Computed values

* BiTeO [I4/mmm, tetragonal]: SevenNet-0 (machine-learned potential) (remark: doubtful: it relaxed to a cell whose proportions differ from the given one's by over 8%) heat of formation -0.78 eV per atom
* CuRuCo4Ni4 [P2/m, monoclinic]: DFT (PBEsol) heat of formation 0.09 eV per atom
* Li4AuBr5 [R3m, rhombohedral]: DFT (PBEsol) heat of formation -1.29 eV per atom
* Sc2MoAl3 [R-3m, rhombohedral]: r2SCAN meta-GGA heat of formation -0.47 eV per atom
* LiY2AuO2Te2 [P-4m2, tetragonal]: DFT (PBEsol) heat of formation -2.04 eV per atom
* SrLa2Ga3 [P4/mmm, tetragonal]: MACE-MPA-0 (machine-learned potential) heat of formation -0.50 eV per atom
* LiRhPdZn [F-43m, cubic]: RPA@r2SCAN heat of formation -0.38 eV per atom
* TiNbCuAl3 [R3m, rhombohedral]: r2SCAN meta-GGA heat of formation -0.46 eV per atom
* Pb5S2Te3 [C2/m]: PET-OMat-S (machine-learned potential) heat of formation -0.45 eV per atom
* SiGa [Amm2, orthorhombic]: DFT-LDA (remark: doubtful: it includes the strain energy of another functional's geometry) heat of formation 0.17 eV per atom
* Ba2Sr2As2O [I4/mmm, tetragonal]: DFT (PBEsol) heat of formation -1.67 eV per atom
* SrAgZn2Ga [Imm2, orthorhombic]: SOGGA11 heat of formation -0.30 eV per atom
* SrAl2O4 [Fd-3m, cubic]: r2SCAN meta-GGA heat of formation -3.00 eV per atom; vs observed: SrAl2O4 (SOL-A): formation enthalpy = -559.4 kcal/mol (298 K)
* K2Sr2AsP [P-4m2, tetragonal]: PET-OMat-S (machine-learned potential) heat of formation -0.70 eV per atom
* VSiC2 [R3m, rhombohedral]: DFT-LDA (remark: doubtful: it includes the strain energy of another functional's geometry) heat of formation 0.12 eV per atom
* LaCu4In [F-43m, cubic]: HSE06 hybrid DFT heat of formation -0.28 eV per atom
* YHfNi [P4/nmm, tetragonal]: r2SCAN meta-GGA heat of formation -0.33 eV per atom
* In5GaSe3S3 [P3m1]: PET-OMAD-S+D3(BJ) (machine-learned potential) heat of formation -0.51 eV per atom
* BaSrPt2Ge6 [Amm2, orthorhombic]: MACE-MPA-0 (machine-learned potential) heat of formation -0.63 eV per atom
* Pb2ZnSe3 [Cc, monoclinic]: HSE06 hybrid DFT heat of formation -0.55 eV per atom
* Hf2Pd3Ag [P4mm, tetragonal]: LAK heat of formation -0.56 eV per atom
* CaOsRuO6 [P312, trigonal]: LAK (remark: doubtful: it includes the strain energy of another functional's geometry) heat of formation -1.68 eV per atom
* Sc2InN3 [P-3m1, trigonal]: PET-OMAD-S (machine-learned potential) heat of formation -1.32 eV per atom
* ZnB2O4 [C2/c, monoclinic]: r2SCAN meta-GGA heat of formation -2.29 eV per atom
* Pd2Tl3 [P-3m1, trigonal]: r2SCAN-L heat of formation -0.14 eV per atom
* Co4P4Se3S [R3, rhombohedral]: HSE06 hybrid DFT heat of formation -0.49 eV per atom
* In5As3S2O [Pmm2, orthorhombic]: SevenNet-l3i5 (machine-learned potential) heat of formation -0.44 eV per atom
* Cd4SSe2Te [P4mm, tetragonal]: PET-MAD-S 1.6 (machine-learned potential) heat of formation -0.59 eV per atom
* Hf2TiTe6 [C2/m, monoclinic]: DFT-LDA (remark: doubtful: it includes the strain energy of another functional's geometry) heat of formation -0.75 eV per atom
* YHOSe [P21/m, monoclinic]: MACE-MPA-0 (machine-learned potential) heat of formation -2.07 eV per atom
* NaK3Br4 [Cmmm, orthorhombic]: LAK heat of formation -2.06 eV per atom
* TiSiC2 [R3m, rhombohedral]: SCAN+rVV10 heat of formation -0.25 eV per atom